An ordered monolayer of the carboxylic acid C12H22O2 (R-COOH → RCOO* + ½ H2, R = undec-10-enyl) on unfunctionalized NiAl(110) was studied in rev-vdW-DF2 (remark: this kind of calculation missed its lab check), where its energetically most favourable coverage on a per-molecule basis, of 3.46 and 4.33 equals 4.33 molecules/nm².